First-principles data

r2SCAN molecular dynamics predicts that a primary knock-on sulfur atom in molybdenum disulphide (2H phase, Mo coordination 3, 150 atoms, 0 K, r2SCAN+rVV10 a and c, recoil ~3° from the direction opposite one bond, 98° from the nearest bond, polar angle 133° from c, impact parameter 0.2 Å relative to the S atom 4.8 Å ahead, one trajectory, recoil energy 9.09 eV) has a ΔE_pot at 4.37 fs (relative to the pristine crystal) of 0.53 eV, a ΔE_pot at 5.93 fs (relative to the pristine crystal) of 0.88 eV, a ΔE_pot at 9.18 fs (relative to the pristine crystal) of 1.73 eV, a ΔE_pot at 12.61 fs (relative to the pristine crystal) of 2.67 eV, a ΔE_pot at 18.29 fs (relative to the pristine crystal) of 4.10 eV and a ΔE_pot at 27.29 fs (relative to the pristine crystal) of 5.77 eV. r2SCAN molecular dynamics predicts that a primary knock-on indium atom in ordered In0.5Ga0.5As (CuAu-ordered zinc blende, PKA bonded to 4 As, 144-atom supercell, 0 K, recoil ≈3° off [111], 2° from the nearest bond direction, impact parameter 0.1 Å to the As atom 2.6 Å ahead, single trajectory at E_PKA = 10.9 eV) has a ΔE_pot at 75.88 fs (relative to the pristine crystal) of 6.28 eV, a ΔE_pot at 114.81 fs (relative to the pristine crystal) of 8.52 eV, a ΔE_pot at 167.12 fs (relative to the pristine crystal) of 8.29 eV, a ΔE_pot at 249.62 fs (relative to the pristine crystal) of 8.86 eV, a ΔE_pot at 377.12 fs (relative to the pristine crystal) of 7.39 eV and a ΔE_pot at 557.12 fs (relative to the pristine crystal) of 7.63 eV. r2SCAN molecular dynamics gives a primary knock-on aluminum atom in aluminum arsenide (#216) (E_PKA = 29.7 eV, one run, T = 0 K, 144 atoms, CN = 4 (As), initial velocity along [-1 0.15 0.55], 46° off the PKA→bonded neighbor vector, impact parameter b = 1.1 Å to As 4.6 Å ahead) a ΔE_pot at 3.88 fs (relative to the pristine crystal) of 1.40 eV, a ΔE_pot at 5.47 fs (relative to the pristine crystal) of 2.59 eV, a ΔE_pot at 7.1 fs (relative to the pristine crystal) of 3.89 eV, a ΔE_pot at 11.33 fs (relative to the pristine crystal) of 5.67 eV, a ΔE_pot at 16.56 fs (relative to the pristine crystal) of 6.04 eV and a ΔE_pot at 24.2 fs (relative to the pristine crystal) of 14.76 eV. RPBE on r2SCAN geometries predicts that a primary knock-on oxygen atom in IGZO (layered Ga/Zn-ordered structure (b < a < c), 2 Ga + 2 Zn bonded neighbours, 182-atom box, T = 0 K, kick [-0.03 -1 -0.16], 44° off the nearest bond direction, miss distance 0.7 Å to the Ga atom 3.9 Å ahead, single 17.2 eV run) (remark: not checked against measurements; may be off, as a trajectory didn't conserve energy well; may depend on the k-points and the cell's size) has a maximum potential energy along the trajectory relative to the perfect crystal of 12.22 eV.